A Zn atom (bonded to 4 O; 3.36 Å from the defect) at an O vacancy (charge +2; the missing O was bonded to 1 Ga and 2 Zn; nearest metals Zn at 2.1 Å, Zn at 3.1 Å, Zn at 3.3 Å, Zn at 3.4 Å and In at 3.4 Å) in low-density a-InGaZnO₄ model with ρ = 5.24 g·cm⁻³ was studied in HSE06 on r2SCAN geometries (remark: such values missed their lab check; a learned potential made the glass; includes a lasting rearrangement of the glass; the sign means little, as η is near 1), where its ⁶⁷Zn NMR quadrupolar coupling parameter C_Q equals -26.4 MHz.

The band of the antisymmetric deformation of CH3 bonded to In (4 modes per cell) at the reacting site after the step O-H* + InMe3 → O-InMe2* + CH4 on α-cristobalite SiO2(101) with 4.9 single silanols per nm² (1.6 nm² cell) was studied in rev-vdW-DF2 (remark: such values missed their lab check in r2SCAN+rVV10; the product may have lower forms), where its intensity-weighted band center in the harmonic approximation equals 1401 cm^-1.

Within harmonic transition-state theory on rev-vdW-DF2, *N(CH₃)₂ → *CH₃NCH₂ + *H over Cu(111) (remark: this method missed its lab check on barriers) is found to have a decadic logarithm of the forward rate coefficient in s⁻¹ at 200 °C of 4.4, a decadic logarithm of the forward rate coefficient in s⁻¹ at 300 °C of 6.0, a decadic logarithm of the forward rate coefficient in s⁻¹ at 400 °C of 7.2 and a log10 of the reverse rate coefficient in s⁻¹ per surface site at 300 °C, for unit coverages of the reacting species of 5.7.

Within rev-vdW-DF2, an ordered monolayer of the carboxylic acid C7H6O2 (R-COOH → RCOO* + ½ H2, R = phenyl) on unmodified ruthenium (0001) (3.97 molecules per nm², 2 per cell) (remark: not checked against measurements) is found to have a monolayer formation energy per molecule from the uncoated substrate and the vapor (negative values favorable) of -1.73 eV, a SAM formation energy per area vs the unfunctionalized surface and gas-phase precursor (favorable when negative) of -6.9 eV/nm² and a substrate workfunction (WF) before SAM deposition of 5.34 eV.

Within RPBE//r2SCAN+rVV10, the etch step Cl2(g) → Cl (on 1 Hf and 1 O) + Cl (on 1 Hf) (Cl2 breaking its Cl-Cl bond) on bare amorphous HfO2 (1.19 nm² cell) (remark: not checked against measurements; one patch of a glass that a learned potential made) is found to have an activation energy from the adsorbed state of 0.23 eV, a transition-state energy relative to the separated reactants of 0.07 eV and a reverse reaction barrier of 0.36 eV.

Within optB88-vdW//r2SCAN+rVV10, the reaction GaCl3 → GaCl2* + Cl* at a full inhibitor layer of butanethiol (bound by BuSH → C4H9S* + ½ H2; 5.9 per nm²) on bare Mo(110) (1.54 nm² cell) (remark: not checked against measurements; other bonds change too; the inhibitors move aside, over an unknown barrier; the top may be a constrained point on the way into the layer) is found to have a transition-state energy relative to the separated reactants of 1.16 eV.

An ordered monolayer of the alkene C13H26 (Si-H* + R-CH=CH2 → Si-CH2CH2R*, R = undecyl) on H-terminated Si(100)-(2×1) (one H per dimer atom) (3.38 molecules per nm², 2 per cell) was studied in rev-vdW-DF2 (remark: this kind of calculation missed its lab check), where its monolayer thickness (top atom of the uncoated surface to top atom of the molecules, excluding H) equals 10.7 Å.

Within HSE06+D3(BJ)//r2SCAN+rVV10, a single Mg atom on pristine α-Al₂O₃(0001) (unreacted with the surface) (remark: the same calculation in r2SCAN+rVV10 missed its lab check) is found to have an adsorption energy relative to the isolated gas-phase atom (positive = exothermic) of 1.49 eV.

an O vacancy near the interface of SiO2 on Si(001) (model 2) (0.2 Å into the amorphous SiO2 from interface 1, at a site bonded to 2 Si) was studied in TASK (remark: one site in one model; shallow levels aren't counted), where its q for all EF within the Si band gap equals 0.00 e.

Within DFT (r2SCAN), the v_Hf–Hᵢ complex in tetragonal HfSiO₄ in I4₁/amd (charge -3, atom: O with 1 Si at 1.59 Å and 1 Hf at 2.06 Å, 2.2 Å from the defect) is found to have a QTAIM atomic charge of O in the ground state of -1.45 e and a Bader charge difference Δq of O (defective minus pristine crystal) of 0.03 e.

Within DFT (r2SCAN), an In atom (bonded to 6 O at 2.11 to 2.46 Å) in amorphous InGaZnO_x (In/Ga/Zn molar ratio 2/1/1) (defect-free, quenched sample 6) (remark: such values missed their lab check, which had only other elements; a learned potential made the glass) is found to have a C_Q (e²qQ/h) of ¹¹⁵In of 223 MHz and an electric field gradient asymmetry parameter of 0.82.

Within DFT (r2SCAN), a Ga atom (with a share of the trapped electrons; neighbours O at 1.93, 1.94 and 1.95 Å; nearest metal Zn at 2.51 Å; 1.57 Å from the defect) at an O vacancy (charge 0; the missing O was bonded to 2 Ga and 1 Zn; nearest metals Zn at 1.6 Å, Ga at 1.6 Å, Ga at 2.7 Å, Zn at 3.7 Å and Ga at 3.7 Å) in gallium zinc oxide (amorphous, 1 Ga per 1 Zn) (remark: such values missed their lab check; a learned potential made the glass) is found to have a NQCC C_Q for Ga-71 of -23.4 MHz and an electric field gradient asymmetry parameter of 0.26.